First-principles data

Crystal; System; Theory; Remark; r(O-Zr) at the TS, bond formed [Å]; r(H-F) at the TS, bond formed [Å]; H-O separation at the saddle point (bond broken in the reaction) [Å]; Lower bound on the barrier's imaginary frequency along the reaction coordinate at the transition state [1/cm]
amorphous ZrF4; ligand transfer F* + Hhfac → hfac* + HF, which hands hfac to a top Zr atom (originally bonded to 6 F), 1.39 nm² cell; r2SCAN+rVV10; "one site of one small amorphous model; the saddle may be that of another motion"; 2.16; 0.93; 2.96; 239